Simulation summary

## trigonal BaLaPd2P2 (P-3m1), at 3 GPa
r²SCAN results
change in volume: -3.226 %